Calculated properties

LaHfAu2Ga2 (11-20) [P-6m2, No. 187] (8.9 Å thick layer) was studied in r²SCAN+SOC (remark: doubtful: it includes the strain energy of another functional's geometry), where its surface formation energy equals 1.50 J/m^2.
La substituting for Ba in Ba4SrAu2O8 [I4/mmm] (1 in 12) was studied in r²SCAN+D4 (remark: doubtful: it includes the strain energy of another functional's geometry), where its energy of substitution equals -1.58 eV.